Task: estimate the PW6B95-D3(BJ)//ωB97X-D3(BJ) result for gaseous Ru(acac)2(NH2)2(CO) (acac: acetylacetonate) (remark: a species has a lower, rearranged form).
Answer: energy of the triplet relative to the singlet 38.3 kJ/mol

Q: What does ωB97M-V//ωB97X-D3(BJ) give for gaseous RhO(Me-amd)(CO)2 (Me-amd: N,N'-dimethylacetamidinate) (remark: a species has a lower, rearranged form)?
A: The energy of the triplet relative to the singlet is 4.7 kJ/mol.